Simulation summary

[r2SCAN+rVV10] freestanding ZrO2 membrane with (001) faces and 6 cation layers, derived from the polar oIII polymorph (Pca2_1), 2 HF added per 27 Å² cell on each of the two surfaces, polar c axis, (+) and (−) faces those of the as-cut slab (remark: not checked against measurements; the film left that phase as it relaxed, and what it became depends on the search; sensitive to the arrangement of H; the k-mesh can miss a band edge): surface ionization energy at the positive end of the polarization = 6.72 eV, ionisation energy I of the surface with negative bound charge = 6.72 eV, E_vac − E_CBM at the positive polar face = 2.18 eV, electron affinity χ of the negatively poled surface = 2.18 eV, computed bandgap (counting any surface states) = 4.5 eV
[scalar-relativistic LDA] Cr–Ba pair (neutral atoms, isolated), lowest electronic state found, head-on collision, vs. center-of-mass energy (remark: not checked against measurements): classical turning point at 1000 eV = 0.615 Å, classical turning point at 3000 eV = 0.4411 Å
[scalar-relativistic ωB97M-V] an isolated pair of neutral He and Sn atoms, lowest electronic state found, head-on collision, by centre-of-mass energy (remark: not checked against measurements): classical turning point at 1 eV = 1.775 Å, classical turning point at 3 eV = 1.487 Å, classical turning point at 10 eV = 1.192 Å, classical turning point at 30 eV = 0.940 Å, classical turning point at 100 eV = 0.671 Å, classical turning point at 300 eV = 0.456 Å
[hybrid DFT (HSE06)] wurtzite GaN co-doped with Zn (12.5% of cation sites) and Zr (12.5% of cation sites), 0 GPa, Ga36Zn6Zr6N48 quasirandom supercell, single configuration (remark: this method missed its lab check): computed bandgap (counting any defect levels) = 2.6 eV
[B3LYP-D4/C-PCM with no outer waters] aqueous [BF3(OH)]⁻, tetrahedral, singlet: highest ν_harm = 3827 cm^-1
[DFT (r2SCAN)] Al in Fm-3m, cleavage through a sheet of V on Al sites in the (111) plane, 3.63 V per nm² or 1 per 4 primitive cells of the plane, neutral cell, cut between atomic planes 2.30 Å apart: rigid decohesion energy at an opening of 2.2 Å = 1.899 J m⁻², ideal work of separation (rigid, fully separated) = 2.124 J m⁻²
[HISS] alpha-Al2O3, rhodium substituting for aluminum, spin-polarized, total moment 1 μB at charge state -1 and 2 μB at charge state -2 (remark: such values missed their lab check): vertical emission energy for radiative electron capture at charge state -1 = 0.91 eV, vertical absorption energy for exciting an electron from the defect at charge -2 to the conduction band = 4.38 eV, E_em for hole capture at q = -2 (vertical, if radiative) = 5.06 eV, Franck-Condon photoionization energy for hole release from charge -1 = 8.54 eV
[LAK on r2SCAN geometries] amorphous In-Ga oxide (In:Ga = 2:1), Ga atom (neighbours O at 1.81, 1.86 and 1.87 Å; nearest metal Ga at 3.12 Å; 1.83 Å from the defect) with the most spin in its sphere at an O vacancy (charge +1; the missing O was bonded to 2 In and 1 Ga; nearest metals Ga at 1.8 Å, In at 2.2 Å, In at 2.6 Å, In at 3.2 Å and In at 3.4 Å) (remark: not checked against measurements; a learned potential made the glass; it may ionize in a larger cell; the isotropic part lacks core polarization; this form is never the stable one in HSE06): isotropic component of the ⁶⁹Ga hyperfine coupling tensor = 1421 MHz, smallest-magnitude principal component of the ⁶⁹Ga HFC tensor = 1357 MHz, principal value of A(⁶⁹Ga) with the second-largest magnitude = 1360 MHz, largest-magnitude principal value of the ⁶⁹Ga hyperfine tensor = 1544 MHz
[r2SCAN+rVV10] one Sc atom on free-standing monolayer 1H-WS2 with two neighbouring empty S columns, where it lands, in a periodic sheet of 77 atoms: HOMO level, with the atom-side vacuum level as zero = -4.82 eV, E_LUMO vs. vacuum level on the side with the atom = -4.42 eV
[r2SCAN on PBEsol geometries] orthorhombic zirconium silicide (ZrSi) in Cmcm, #63, Zr randomly substituted for Si, defect-to-lattice-site ratio 6.2:100, corresponding to 12% of the silicon positions: DOS at E_F = 0.48 states/(eV atom)
[HSE06 on r2SCAN geometries] amorphous InGaZnO4 generated with a cooling rate of 270 K/ps, O atom (bonded to 1 In, 1 Ga and 1 Zn; 2.86 Å from the defect) at an O vacancy (charge 0; the missing O was bonded to 2 In, 1 Ga and 1 Zn; nearest metals Ga at 1.6 Å, In at 1.9 Å, Zn at 2.0 Å, In at 2.3 Å and In at 3.6 Å) (remark: such values missed their lab check; a learned potential made the glass): ¹⁷O quadrupole coupling constant (C_Q) = 2.74 MHz
[PBEsol on HSE06 geometries] zinc-blende Si0.5Ge0.5, defect pair of a germanium monovacancy and a silicon monovacancy, an ordered alloy, charge -2, spin 1, about Cs symmetry, nucleus: Ge with 4 Si at 2.40 to 2.43 Å, 4.06 Å from the atom with the most spin, mean of 2 alike (remark: not a gapped ground state in this method; the isotropic part lacks core polarization): ⁷³Ge Fermi contact hyperfine interaction = -5.82 MHz, uniaxial part (A∥ − A_iso)/2 of the Ge-73 hyperfine tensor = -0.77 MHz
[optB88-vdW//rev-vdW-DF2] the reaction Al(Me-amd)(CH3)2* → Al(CH3)2* + Me-amd* on Ru(0001), Me-amd: N,N'-dimethylacetamidinate (remark: the same calculation in rev-vdW-DF2 missed its lab check): TS energy vs. gas-phase reactant = -2.19 eV
[r2SCAN + harmonic transition-state theory] oxygen vacancy near the a-Al2O3/a-SiO2 interface, 0.6 Å into the amorphous Al2O3 from interface 1, total charge +2, reaction: H in the O vacancy + H on a nearby anion → the vacancy + H2 (remark: one path at one site in one model; the H2 is bound to the site; only H's modes are counted; no tunnelling; not checked against measurements): k_f,H/k_f,D at 125 °C = 3.9, k_f,H/k_f,D at 400 °C = 2.3, hydrogen-to-deuterium isotope effect on the backward reaction rate at 125 °C = 1.9, hydrogen-to-deuterium isotope effect on the backward reaction rate at 400 °C = 1.7
[DFT-PBEsol] rock-salt MgO Σ3 (55-1)/(117)[1-10] asymmetric tilt grain boundary (remark: from thin grains and few k-points, so it can be tenths of an eV off; the two grains' band edges are offset, which narrows the gap): E_HO − E_VBM(bulk) = 0.29 eV, lowest unoccupied level relative to the bulk CBM = -1.02 eV
[rev-vdW-DF2] H atom transfer from adsorbed NH2 to the Si-terminated CoSi2(111) surface, leaving NH* (remark: this method missed its lab check): forward activation barrier from the adsorbed reactant = 1.51 eV